| Compound | System | Method | Remark | Energy relative to the wurtzite phase [meV per formula unit] |
|---|---|---|---|---|
| Al$_{0.67}$Sc$_{0.33}$N, layered hexagonal, buckling suppressed by constraint, Ga dopant on 33.3% of cation sites | stress-free, Sc$_{16}$Al$_{16}$Ga$_{16}$N$_{48}$ SQS supercell, one configuration | HSE06 on r2SCAN+rVV10 geometries | not checked against measurements | 153.5 |
| indium-doped Al$_{0.83}$Sc$_{0.17}$N, rocksalt phase, doping level 12.5% of cation sites | stress-free, Al$_{34}$Sc$_{8}$In$_{6}$N$_{48}$ SQS supercell, one configuration | r2SCAN meta-GGA | the same calculation in r2SCAN+rVV10 missed its lab check | 342.8 |
| Al$_{0.83}$Sc$_{0.17}$N, layered hexagonal, buckling suppressed by constraint, Lu dopant on 8.33% of cation sites | stress-free, Al$_{36}$Sc$_{8}$Lu$_{4}$N$_{48}$ SQS supercell, one configuration | HSE06 on r2SCAN+rVV10 geometries | not checked against measurements | 137.4 |
| sphalerite-type Al$_{0.75}$Sc$_{0.25}$N with In occupying 16.7% of the cation sublattice | stress-free, Al$_{28}$Sc$_{12}$In$_{8}$N$_{48}$ SQS supercell, one configuration | HSE06 on r2SCAN+rVV10 geometries | not checked against measurements | 85.8 |
| rock salt AlN with Zn on 12.5% of the cation sites and compensating vacancies on 4.17% of the N sites | stress-free, one quasi-random Al42Zn6N46 cell | r2SCAN+rVV10 | this method missed its lab check | 329.0 |
| AlN in the flat-layer P6_3/mmc-type hexagonal structure (planarity imposed), with Zn on 8.33% and Zr on 8.33% of cation sites | stress-free, Al$_{40}$Zn$_{4}$Zr$_{4}$N$_{48}$ SQS supercell, one configuration | HSE06 on r2SCAN+rVV10 geometries | not checked against measurements | 185.0 |
| sphalerite-type AlN with Sc occupying 41.7% of the cation sublattice | stress-free, Al$_{28}$Sc$_{20}$N$_{48}$ SQS supercell, one configuration | HSE06 on r2SCAN+rVV10 geometries | not checked against measurements | 158.4 |
| rock salt AlN with compensating vacancies on 2.08% of the cation sites and compensating vacancies on 2.08% of the N sites | relaxed lattice, Al$_{47}$N$_{47}$ simulation cell | r2SCAN+rVV10 | this method missed its lab check | 242.1 |
| rock salt Al0.67Sc0.33N with Ti on 2.08% of the cation sites and C on 2.08% of the anion sites | stress-free, one quasi-random Al31Sc16TiCN47 cell | DFT (PBEsol) | the same calculation in r2SCAN+rVV10 missed its lab check | 18.3 |
| GaN in the flat-layer P6_3/mmc-type hexagonal structure (planarity imposed), with Mg on 33.3% and Nb on 16.7% of cation sites | stress-free, Ga$_{24}$Mg$_{16}$Nb$_{8}$N$_{48}$ SQS supercell, one configuration | r2SCAN meta-GGA | not checked against measurements | 128.2 |
| zinc-blende GaN co-doped with 8.33% Zn on the cation sublattice and 8.33% O on the anion sublattice | stress-free, Ga$_{44}$Zn$_{4}$N$_{44}$O$_{4}$ SQS supercell, one configuration | r2SCAN+rVV10 | not checked against measurements | 8.0 |
| rs-AlN with 12.5 cation% Mg and 12.5 cation% Hf | stress-free, Al$_{36}$Mg$_{6}$Hf$_{6}$N$_{48}$ SQS supercell, one configuration | HSE06 on r2SCAN+rVV10 geometries | the same calculation in r2SCAN+rVV10 missed its lab check | 155.0 |
| sphalerite-type Al$_{0.67}$Sc$_{0.33}$N with Y occupying 2.08% of the cation sublattice | stress-free, Al$_{31}$Sc$_{16}$YN$_{48}$ SQS supercell, one configuration | r2SCAN+rVV10 | not checked against measurements | 111.8 |
| layered hexagonal (held flat) AlN with Sc on 4.17% of the cation sites | stress-free, one quasi-random Al46Sc2N48 cell | DFT-LDA | not checked against measurements | 157.0 |
| AlN in the flat-layer P6_3/mmc-type hexagonal structure (planarity imposed), with Ca on 25% and Ta on 12.5% of cation sites | stress-free, Al$_{30}$Ca$_{12}$Ta$_{6}$N$_{48}$ SQS supercell, one configuration | r2SCAN meta-GGA | not checked against measurements | 167.8 |
| zinc blende AlN with Mg on 16.7% of the cation sites and Hf on 16.7% of the cation sites | stress-free, one quasi-random Al32Mg8Hf8N48 cell | r2SCAN meta-GGA | not checked against measurements | 57.9 |